compound, system, theory, remark, rise of the absorption edge (undoped host with as many electrons in rigid bands) [eV], optical effective mass (undoped host with as many electrons in rigid bands) [m_e], unscreened plasma energy (undoped host with as many electrons in rigid bands) [eV]
Zn2SnO4 (P4122) doped with 1.5×10^21 cm^-3 F on O sites (3.12% substitution), "ordered neutral dopants, site coordinated by 3 Zn + 1 Sn, undoped-host r2SCAN lattice, point symmetry 1, no SOC", LAK on r2SCAN geometries, "the same calculation in HSE06 missed its lab check; another form is close in energy, and other methods may prefer it", 1.357, 0.466, 2.14